Computed values

* Fe3Ni2Pd2 (Cmmm): DFT-r2SCAN nearest neighbours (Ni–Ni) 2.31 Å, nearest neighbours (Fe–Ni) 2.46 Å, nearest neighbours (Ni–Pd) 2.49 Å, nearest neighbours (Fe–Fe) 2.65 Å
* Zn7Ga (I4/mmm): DFT-r2SCAN unscreened plasma energy of free electrons 11.10 eV, least unscreened plasma energy over polarisations 10.99 eV, lowest plasmon 12.53 eV, plasmonic quality −ε1/ε2 at 633 nm 5.5, sunlight absorbed by an opaque piece 8 %, daylight through a 10 nm film 23 %
* Y2Rh3IrP4 (P-4m2): DFT-r2SCAN unscreened plasma energy of free electrons 3.60 eV, least unscreened plasma energy over polarisations 2.75 eV, lowest plasmon 19.76 eV, sunlight absorbed by an opaque piece 49 %, daylight through a 10 nm film 29 %, width of hyperbolic range 0.00 eV
* CaTi2O4 (Pmmn): r2SCAN+U electron mass (along a) 1.1 m_e, electron mass (along c) 46 m_e, electron mass (along b) 49 m_e
* ScNiRuAl (Pmmm): DFT-r2SCAN elastic constant (C44) 110 GPa, elastic constant (C55) 72.2 GPa, elastic constant (C66) 93.4 GPa
* Fe3Pt2 (I4/mmm): DFT-r2SCAN magnetisation 1.74 T, spin polarisation at Fermi level -53 %
* Hf3GeN (Cmcm): DFT-r2SCAN colour CIELAB (L*) 74, colour CIELAB (a*) 0.00, colour CIELAB (b*) 4, colour CIELAB (C*) 4
* Y6MgAl5 (Cmmm): DFT-r2SCAN interband ε2 (0.5 eV) 10, interband ε2 (0.75 eV) 7.8, interband ε2 (1 eV) 13, interband ε2 (1.25 eV) 26, interband ε2 (1.5 eV) 39, interband ε2 (2 eV) 29